First-principles data

formula  case  method  remark  result
slab model of the orthorhombic Pca21 HfO2 (001) surface (free-standing, 6 cation layers)  polarization along c, 1×2 surface cell, positive and negative polar surfaces bearing 2 OH⁻ and 2 H⁺ respectively, Dy-doped (2 on Hf sites, with 1 O vacancy, per 52 Å² cell), dopants in the surface cation layer on the negative side  r2SCAN on r2SCAN+rVV10 geometries  not checked against measurements; sensitive to the arrangement of H  change on doping in the vacuum-level step (polarization's positive face minus polarization's negative face) -0.10 eV
slab model of the orthorhombic Pca21 Hf0.5Zr0.5O2 (100) surface (free-standing, 6 cation layers)  polar axis c, Hf and Zr in alternate planes, 1×2 cell, bare, doped with 2 Y for Hf and 1 O vacancy per 51 Å² cell, dopants in the middle layers  r2SCAN on r2SCAN+rVV10 geometries  not checked against measurements; the doped film is only metastable; its sign can depend on which middle layer the dopants took  change on doping in the vacuum-level step (face with the higher vacuum level before doping minus face with the lower vacuum level before doping) -0.44 eV
slab model of the orthorhombic Pca21 HfO2 (001) surface (free-standing, 6 cation layers)  bulk polarization along c, 1×2 supercell (52 Å²) containing 2 Sc in place of Hf in the central layers and 1 O vacancy, with 2 OH⁻ bound to the positive termination and as many H⁺ to the negative  LDA on r2SCAN+rVV10 geometries  not checked against measurements; sensitive to the arrangement of H; its sign can depend on which middle layer the dopants took  change on doping in the vacuum-level step (polarization's positive face minus polarization's negative face) -1.38 eV
slab model of the orthorhombic Pca21 Hf0.5Zr0.5O2 (001) surface (free-standing, 6 cation layers)  polar axis c, Hf and Zr in alternate planes, 1×2 cell, with 2 × (OH⁻ added on the positive face and H⁺ added on the negative face), doped with 1 Ti for Hf per 53 Å² cell, dopants in the outermost cation layer at the polarization's positive face  r2SCAN+rVV10  not checked against measurements; sensitive to the arrangement of H  change on doping in the vacuum-level step (polarization's positive face minus polarization's negative face) -0.10 eV
slab model of the orthorhombic Pca21 HfO2 (001) surface (free-standing, 6 cation layers)  polar axis c, 1×2 cell, with 2 × (OH⁻ added on the positive face and H⁺ added on the negative face), doped with 1 Nb for Hf and 1 N for O per 52 Å² cell, dopants in the middle layers  LDA on r2SCAN+rVV10 geometries  not checked against measurements; sensitive to the arrangement of H; its sign can depend on which middle layer the dopants took  change on doping in the vacuum-level step (polarization's positive face minus polarization's negative face) 0.13 eV
a free-standing (001) film of 6 cation layers cut from polar orthorhombic (Pca21) ZrO2  polar axis c, 1×2 cell, with 2 × (OH⁻ added on the positive face and H⁺ added on the negative face), doped with 2 Al for Zr and 1 O vacancy per 53 Å² cell, dopants in the outermost cation layer at the polarization's negative face  r2SCAN+rVV10  not checked against measurements; includes a lasting rearrangement of the host; sensitive to the arrangement of H  change on doping in the vacuum-level step (polarization's positive face minus polarization's negative face) -1.02 eV
slab model of the orthorhombic Pca21 ZrO2 (001) surface (free-standing, 6 cation layers)  polar axis c, 1×2 cell, with 2 × (OH⁻ added on the positive face and H⁺ added on the negative face), doped with 2 N for O and 1 O vacancy per 53 Å² cell, dopants in the outermost cation layer at the polarization's positive face  r2SCAN+rVV10  not checked against measurements; includes a lasting rearrangement of the host; sensitive to the arrangement of H  change on doping in the vacuum-level step (polarization's positive face minus polarization's negative face) 0.61 eV
slab model of the orthorhombic Pca21 Hf0.5Zr0.5O2 (001) surface (free-standing, 6 cation layers)  polar axis c, Hf and Zr in alternate planes, 1×2 cell, with 2 × (OH⁻ added on the positive face and H⁺ added on the negative face), doped with 1 La for Hf and 1 interstitial H per 53 Å² cell, dopants in the outermost cation layer at the polarization's positive face  LDA on r2SCAN+rVV10 geometries  not checked against measurements; sensitive to the arrangement of H  change on doping in the vacuum-level step (polarization's positive face minus polarization's negative face) -0.56 eV
slab model of the orthorhombic Pca21 HfO2 (001) surface (free-standing, 6 cation layers)  polar axis c, 1×2 cell, with 2 × (OH⁻ added on the positive face and H⁺ added on the negative face), doped with 1 La for Hf and 1 interstitial H per 52 Å² cell, dopants in the outermost cation layer at the polarization's positive face  r2SCAN on r2SCAN+rVV10 geometries  not checked against measurements; includes a lasting rearrangement of the host; sensitive to the arrangement of H  change on doping in the vacuum-level step (polarization's positive face minus polarization's negative face) -0.39 eV
a free-standing (001) film of 6 cation layers cut from polar orthorhombic (Pca21) HfO2  polar axis c, 1×2 cell, with 2 × (OH⁻ added on the positive face and H⁺ added on the negative face), doped with 1 Ti for Hf per 52 Å² cell, dopants in the outermost cation layer at the polarization's positive face  r2SCAN on r2SCAN+rVV10 geometries  not checked against measurements; sensitive to the arrangement of H  change on doping in the vacuum-level step (polarization's positive face minus polarization's negative face) -0.11 eV
a free-standing (001) film of 6 cation layers cut from polar orthorhombic (Pca21) HfO2  polar axis c, 1×2 cell, with 2 × (OH⁻ added on the positive face and H⁺ added on the negative face), doped with 1 Y for Hf and 1 interstitial H per 52 Å² cell, dopants in the outermost cation layer at the polarization's negative face  LDA on r2SCAN+rVV10 geometries  not checked against measurements; sensitive to the arrangement of H  change on doping in the vacuum-level step (polarization's positive face minus polarization's negative face) 0.16 eV
slab model of the orthorhombic Pca21 HfO2 (001) surface (free-standing, 6 cation layers)  bulk polarization along c, 1×2 supercell (52 Å²) containing 2 Lu in place of Hf in the central layers and 1 O vacancy, with 2 OH⁻ bound to the positive termination and as many H⁺ to the negative  LDA on r2SCAN+rVV10 geometries  not checked against measurements; sensitive to the arrangement of H; its sign can depend on which middle layer the dopants took  change on doping in the vacuum-level step (polarization's positive face minus polarization's negative face) -1.40 eV